First-principles data

Calculations on Lu incorporated on the Pt sublattice (Lu_Pt) (site 1 of 3) in tetragonal platinum(II) sulfide (space group P4₂/m) (1 in 16) with r²SCAN+rVV10 yield a ΔE_sub of -2.8 eV.
With r2SCAN, we obtain for Au incorporated on the Cd sublattice (Au_Cd) in orthorhombic Ag₂CdGeS₄ (space group Pna2₁) (1 in 4) a ΔE_sub of 2.2 eV.
With r²SCAN+D3(BJ)-ATM, we obtain for Bi incorporated on the As sublattice (Bi_As) (site 2 of 6) in monoclinic In₃Ga₅P₂As₆ (space group Cm) (1 in 18) a ΔE_sub of 1.1 eV.
With PBEsol, we obtain for K substituting for Ba in Ba2IrO4 (space group I4/mmm) (1 in 10) a ΔE_sub of 2.6 eV.
Calculations on O incorporated on the B sublattice (O_B) in AlB2-type tantalum diboride (space group P6/mmm) (1 in 16) with r2SCAN (remark: doubtful) yield a ΔE_sub of 0.7 eV.
Calculations on P incorporated on the C sublattice (P_C) (4-fold site) in monoclinic SnSi₇C₂Ge₆ (space group Cm) (1 in 6) with HSE06 yield a ΔE_sub of -1.4 eV.
With r2SCAN, we obtain for Ni substituting for Al (12-fold site) in Mn3Al10 (space group P63/mmc) (1 in 20) (remark: doubtful) a ΔE_sub of 0.0 eV.
Calculations on vanadium incorporated on the Ti sublattice in tetragonal MgTiCu₄In₂ (space group P4/mmm) (1 in 4) with AM05 (remark: doubtful: it includes the strain energy of another functional's geometry) yield a ΔE_sub of 1.2 eV.
With PBEsol, we obtain for Fe incorporated on the Co sublattice (Fe_Co) in tetragonal CoPtO₄ (space group I4₁md) (1 in 4) (remark: doubtful) a ΔE_sub of -1.0 eV.
Calculations on Bi substituting for As in Hf2Ni9As (space group P4/mmm) (1 in 4) with PET-OMat-S (machine-learned potential) yield a ΔE_sub of 1.4 eV.
With SevenNet-0 (machine-learned potential), we obtain for Ce substituting for Ta in alpha-Ta2C (space group P-3m1) (1 in 18) a ΔE_sub of 1.1 eV.
With AM05, we obtain for Ta incorporated on the Sn sublattice (Ta_Sn) in L21 MnCo₂Sn (1 in 8) (remark: doubtful: it includes the strain energy of another functional's geometry) a ΔE_sub of -0.2 eV.
With BEEF-vdW, we obtain for Se incorporated on the S sublattice (Se_S) (5-fold site) in triclinic In₃S₄ (space group P1̄) (1 in 20) (remark: doubtful: the cells may differ in a second way, such as a distortion that only some of them made, so their differences needn't come from the stated change) a ΔE_sub of 0.1 eV.
Calculations on Nb substituting for Sc (site 2 of 3) in Sc5Ru4Rh (space group P4/mmm) (1 in 20) with SevenNet-0 (machine-learned potential) yield a ΔE_sub of -0.2 eV.
Calculations on Sb incorporated on the P sublattice (Sb_P) in tetragonal ordered AlP₀.₂₅As₀.₇₅ (space group I4̄2m) (1 in 5) with MACE-MPA-0+D3(BJ) (machine-learned potential) yield a ΔE_sub of 1.2 eV.
Calculations on Sr incorporated on the Ba sublattice (Sr_Ba) in cubic BaCuSi (space group P2₁3) (1 in 8) with r2SCAN yield a ΔE_sub of 0.0 eV.
Calculations on Te incorporated on the Se sublattice (Te_Se) (next to 3 Cd and 1 Zn) in trigonal Cd₂ZnSe₃ (space group P31m) (1 in 18) with PET-OMat-S (machine-learned potential) yield a ΔE_sub of 0.6 eV.
With SOGGA, we obtain for Si substituting for Ga in MgZrGa2 (space group P4/mmm) (1 in 16) (remark: doubtful: it includes the strain energy of another functional's geometry) a ΔE_sub of 0.3 eV.
With LDA, we obtain for Zn incorporated on the Al sublattice (Zn_Al) in tetragonal Mg₂AgAlTe₄ (space group I4̄2m) (1 in 5) (remark: doubtful: it includes the strain energy of another functional's geometry) a ΔE_sub of 1.1 eV.
Calculations on Ru incorporated on the Te sublattice (Ru_Te) in α-tellurium dioxide (space group P4₁2₁2) (1 in 8) with r²SCAN+rVV10 (remark: doubtful: it includes the strain energy of another functional's geometry) yield a ΔE_sub of 1.5 eV.
With SevenNet-0 (machine-learned potential), we obtain for C incorporated on the N sublattice (C_N) (site 1 of 2) in monoclinic Y₅ZrN₆ (space group C2/m) (1 in 18) a ΔE_sub of 2.5 eV.
Calculations on Ag incorporated on the Ni sublattice (Ag_Ni) in rhombohedral MnNi₂Al₄ (space group R3̄m) (1 in 8) with MACE-MPA-0 (machine-learned potential) yield a ΔE_sub of 1.6 eV.
Calculations on Zr substituting for Y (5-fold site) in Y4C5 (space group Pbam) (1 in 16) with rev-vdW-DF2 (remark: doubtful: it includes the strain energy of another functional's geometry) yield a ΔE_sub of -0.6 eV.
Calculations on Cs incorporated on the Rb sublattice (Cs_Rb) in monoclinic Rb₂Ag₂ZrSe₂Te₂ (space group C2) (1 in 8) with PBEsol (remark: doubtful: it includes the strain energy of another functional's geometry) yield a ΔE_sub of -0.1 eV.